{"compound": "P2 Pd2 Zr1", "space_group": "P3̄m1", "system": "(101̄1)-oriented surface", "method": "r²SCAN", "remark": "on (10−11), C next to Zr, H to P and Zr", "barrier to splitting gaseous CH4 in r2SCAN [eV]": 1.572, "barrier to splitting adsorbed CH4 in r2SCAN [eV]": 1.68, "transition-state energy for splitting CH4 in r2SCAN [eV]": 1.57, "energy of CH4's fragments side by side in r2SCAN [eV]": 1.45}
{"compound": "Cu1 In2 Li1 S4", "space_group": "I4̄", "method": "r²SCAN", "volume [Å³ per atom]": 21.9}
{"compound": "Ge2 In2 O7", "space_group": "Fd3̄m", "system": "gap: HSE06, wavelength: 589, thickness: 500", "method": "r²SCAN", "calculated Kane energy of the transition across the least direct gap [eV]": 0.00}
{"compound": "Ba2BiSbO6", "space_group": "C2/m", "system": "(111) surface", "method": "r2SCAN+rVV10", "ionization potential [eV]": 5.54}
{"compound": "Fe3 Ir8", "space_group": "C2/m", "method": "r²SCAN", "shear modulus [GPa]": 158, "Young's modulus [GPa]": 403}
{"compound": "alpha-CuInSe₂", "method": "r2SCAN+rVV10", "share of the equilibrium shape on {001} [%]": 0.1}
{"compound": "Ir2 Mo1", "space_group": "Pnma", "method": "r2SCAN, from the Fermi surface", "mean plasma frequency [eV]": 3.80}
{"compound": "Au2 Si2 Y1", "space_group": "I4/mmm", "method": "r²SCAN", "elongation of the equilibrium shape": 1, "flatness of the equilibrium shape": 1.38, "share of the equilibrium shape on its main form of face [%]": 63, "mean surface energy of the equilibrium shape [J/m²]": 0.94, "formation energy of a 5 nm particle [eV per atom]": -0.456, "sphericity of the equilibrium shape": 0.92}
{"compound": "NaBiW2O8", "space_group": "I-4", "method": "r2SCAN with spin-orbit coupling", "spin splitting at the valence edge in r2SCAN [meV]": 55, "spin splitting at the conduction edge in r2SCAN [meV]": 237, "valley splitting of the valence edge in r2SCAN [meV]": 55}
{"compound": "B2 Ru3 Tm1", "space_group": "P6/mmm", "method": "r²SCAN", "shear modulus [GPa]": 113, "Young's modulus [GPa]": 293}
{"compound": "CuGeAsTe", "space_group": "R3m", "system": "(0001) surface", "method": "RPBE", "remark": "on the As side of (0001), next to As and Ge", "barrier to splitting gaseous N2 in RPBE [eV]": 4.05, "energy of N2's fragments side by side in RPBE [eV]": 3.34, "transition-state energy for splitting N2 in RPBE [eV]": 4.05}
{"compound": "FeIr4", "space_group": "I4/m", "method": "r2SCAN, from the Fermi surface", "mean plasma frequency [eV]": 3.68}
{"compound": "B2 Ni5", "space_group": "C2/c", "system": "chlorine interstitial", "method": "r²SCAN", "change of the cell's net moment with one Cl atom added [μB]": 0.00}
{"compound": "N12 Rh1 Ta11", "space_group": "C2", "method": "r²SCAN", "remark": "the magnetic order is undecided", "largest atomic moment [μB]": 0.52, "magnetisation [T]": 0.00, "size of the spin polarisation at Fermi level [%]": 0.00}
{"compound": "Cd1 Ge1 In2 N4", "space_group": "Pmn2₁", "method": "r2SCAN+rVV10", "bulk modulus [GPa]": 154}
{"compound": "LiHg2AlTe4", "space_group": "Pmn21", "system": "neutral Hg vacancy", "method": "r2SCAN+rVV10", "change of the net moment by a vacancy [μB]": 0.00}